Compound & Symmetry & Case & Theory & Remark & Result \\
\hline
VMoNi4 & C2/m & (100) surface, 6.3 Å film & DFT-PBE & - & mean distance to the nearest neighbour 2.501 Å; distance between the film's outermost nuclei 4.109 Å; shortest distance between two atoms 2.481 Å \\
MgSn$_{2}$O$_{3}$(010) & P2$_{1}$/m, monoclinic & 8.0-Å-thick slab & HSE06@PBE & - & calculated band gap 2.36 eV \\
SnSi3 & R3m & (11-20) surface, 4.1 Å film, hydrogen-capped & DFT (LDA) & - & electron affinity 3.29 eV \\
Nb$_{3}$Ir & Pm-3n, cubic & - & DFT-r2SCAN & - & density of states within about 0.4 eV of the Fermi level 0.668 states/eV per atom \\
brucite (H$_{2}$MgO$_{2}$) & - & 2D form, 4 monolayers & HSE06@PBE & - & ionization energy 5.82 eV \\
Ca$_{2}$AgZn & Amm2, orthorhombic & - & DFT-PBEsol & - & volume 25.7 Å³/atom \\
LiInBr$_{2}$I$_{2}$ & P2/m, monoclinic & 2D form, 2 monolayers & DFT (LDA) & - & electron affinity 5.18 eV \\
Co2GeSi & P21 & (100) surface, 18.1 Å film & DFT-PBE & - & mean distance to the nearest neighbour 2.342 Å; distance between the film's outermost nuclei 16.87 Å; shortest distance between two atoms 2.287 Å \\
HfTiS4 & C2/c & - & DFT-r2SCAN & - & calculated band gap 0.64 eV \\
Nb$_{5}$SbO$_{6}$ & I4/mmm, tetragonal & - & DFT-PBE & - & volume 13.6 Å³/atom \\
ZnCd$_{2}$Se$_{2}$Te & P3m1, trigonal & Bi atom occupying a Se lattice site (next to 4 Cd), 12.5% Bi doping & DFT-PBE & doubtful: the moment doesn't fit the electron count, so bands are partly filled on this k-mesh & net spin moment of the cell 0.760 μB; largest spin moment on one atom 0.215 μB \\
ordered Cd$_{0.25}$Hg$_{0.75}$Se & P-42m, tetragonal & neutral Hg vacancy (site 2 of 2), referenced to the elemental phases, 32 atoms per supercell, biaxial ε$_{∥}$ = -0.5% in (001) & PBEsol+D3 & doubtful: it includes the strain energy of another functional's geometry & defect formation energy 2.27 eV \\